Calculated properties

We ran DD-r2SCAN on boron at an interstitial site in monoclinic HfO2 (net spin 0 μB at charge +1 and 1 μB at charge 0) (remark: one charge is never the lowest (negative U); from an extrapolated curve; such values missed their lab check) and found that its lattice relaxation energy in charge state 0, starting from the relaxed structure of charge state +1 is 1.11 eV and its S (q = 0, from the q = +1 geometry) is 26.